Computed values

r²SCAN+rVV10 run on P63mc MoN(11-20) on R3m MoS2(0001) (remark: this method failed a lab check: work of separation) finished: work of separation = 1.35 J/m²